Simulation summary

Q: What does GGA-PBEsol give for the (10-11) surface of InAu3Sn3 [R-3] (13.1 Å film)?
A: The vacuum work function is 4.34 eV.